First-principles data

the aqueous equilibrium [Ni(H2O)6]²⁺ + C4H4O5²⁻ ⇌ [Ni(C4H4O5)(H2O)5] + H2O (ligand, in any protonation state: L-malate) was studied in PBE0-D3(BJ)/SMD//B3LYP-D4 with no outer waters (remark: the same calculation in ωB97M-V/SMD missed its lab check; the method's mean absolute error on like measurements is 8.8 log units), where its decadic logarithm of the complexation constant at 25 °C equals 12.5.
Within r2SCAN-D4/SMD//B3LYP-D4 with no outer waters, the aqueous equilibrium [Cu(NH3)(H2O)2]⁺ + NH3 ⇌ [Cu(NH3)2]⁺ + 2 H2O (remark: the same calculation in ωB97M-V/SMD missed its lab check; the method's mean absolute error on like measurements is 8.8 log units) is found to have a decadic logarithm of the complexation constant at 25 °C of 8.7.
the complex formation step C3H3NS + [In(H2O)6]³⁺ ⇌ [In(C3H3NS)(H2O)5]³⁺ + H2O in aqueous medium (ligand, in any protonation state: thiazole) was studied in ωB97M-V/SMD//B3LYP-D4 with 12 explicit outer waters plus a DLPNO-CCSD(T) correction found without them (remark: the same calculation in ωB97M-V/SMD missed its lab check; the method's mean absolute error on like measurements is 2.3 log units), where its decadic logarithm of the complexation constant at 25 °C equals 1.6.
the aqueous equilibrium [Mn(H2O)6]²⁺ + C2H3O2⁻ ⇌ [Mn(C2H3O2)(H2O)4]⁺ + 2 H2O (ligand, in any protonation state: acetate) was studied in ωB97M-V/SMD//B3LYP-D4 with no outer waters (remark: this method missed its lab check; the method's mean absolute error on like measurements is 8.1 log units), where its decadic logarithm of the complexation constant at 25 °C equals 6.7 and its standard Gibbs free energy change for the reaction at 25 °C equals -38.5 kJ/mol.
the aqueous equilibrium [Ru(H2O)6]³⁺ + HPO4²⁻ ⇌ [Ru(HPO4)(H2O)5]⁺ + H2O (ligand, in any protonation state: phosphate) was studied in LC-ωPBE-D3(BJ)/SMD//B3LYP-D4 with no outer waters (remark: the same calculation in ωB97M-V/SMD missed its lab check; the method's mean absolute error on like measurements is 8.8 log units), where its decadic logarithm of the complexation constant at 25 °C equals 26.4.
[Co(H2O2)(O2)(H2O)4]⁺(aq) + HO2⁻(aq) ⇌ [Co(HO2)(H2O2)(O2)(H2O)3](aq) + H2O (ligand, in any protonation state: peroxide) was studied in r2SCAN-D4/SMD//B3LYP-D4 with 12 explicit outer waters (remark: the same calculation in ωB97M-V/SMD missed its lab check; the method's mean absolute error on like measurements is 1.9 log units; a ligand is largely a radical, so the oxidation state is only formal), where its decadic logarithm of the complexation constant at 25 °C equals 1.5.
Within ωB97M-V/SMD//B3LYP-D4 with no outer waters, [Al(H2O)6]³⁺ + C2H4NO2⁻ ⇌ [Al(C2H5NO2)(OH)(H2O)4]²⁺ + H2O in water (ligand, in any protonation state: glycinate) (remark: this method missed its lab check; the method's mean absolute error on like measurements is 8.1 log units) is found to have a decadic logarithm of the complexation constant at 25 °C of 19.1 and a standard Gibbs free energy change for the reaction at 25 °C of -109.1 kJ/mol.
Within ωB97M-V/SMD//B3LYP-D4 with no outer waters, the ligand exchange reaction [Zn(H2O)6]²⁺ + C2H4N4 → [Zn(C2H4N4)(H2O)5]²⁺ + H2O in water (ligand, in any protonation state: 3-amino-1,2,4-triazole) (remark: this method missed its lab check; the method's mean absolute error on like measurements is 8.1 log units) is found to have a decadic logarithm of the complexation constant at 25 °C of 1.9 and a standard Gibbs free energy change for the reaction at 25 °C of -10.9 kJ/mol.